a (112̄0)-oriented GeSi₃C₃Sn surface (R3m) (slab thickness = 5.0 Å) was studied in DFT-PBEsol, where its mean distance to the closest neighbouring atom equals 1.926 Å, its slab thickness between the outermost nuclei equals 4.856 Å and its smallest interatomic separation equals 1.656 Å.

The Cu(Ru) defect (site 2 of 2) in Ru₃Nb (P4/mmm) (doped at 1 in 24, biaxially strained by -1.6% in the (001) plane) was studied in DFT-PBEsol, where its electronic DOS in a window of about ±0.4 eV centered on the Fermi energy equals 1.012 states/eV per atom.

The neutral Ag(S) defect (next to 1 Ag and 3 Al) in Al₅AgS₈ (F4̄3m) (28-atom supercell, elemental reference states) was studied in DFT-PBEsol (remark: doubtful: it includes the strain energy of another functional's geometry), where its E_form equals 4.04 eV.

a (0001)-oriented Cu₃InO₂ surface (R3̄m) (slab thickness = 13.1 Å) was studied in DFT-PBEsol, where its E_surf equals 0.12 J/m2.

The (110) surface of AlN (F-43m) (9.3 Å film) was studied in RPBE, where its conduction band minimum below the vacuum level equals 2.76 eV. Experimentally, AlN (phase not stated) has an electron affinity of 1.9 eV (clean surface, approximate).

Within DFT-r2SCAN, the (11-20) surface of LiYGa4 (P-6m2) (6.5 Å film) (remark: doubtful: it includes the strain energy of another functional's geometry) is found to have an E_surf of 1.22 J/m2.

lead tetrafluoride (I4/mmm) was studied in r²SCAN+D3(BJ) (remark: doubtful), where its mh* (harmonic average over directions) equals 3.574 mₑ.

Within DFT-r2SCAN, a (101̄0)-oriented AgCo surface (R3̄m) (slab thickness = 6.3 Å) is found to have a net magnetic moment μ of 0.95 Bohr magnetons per atom.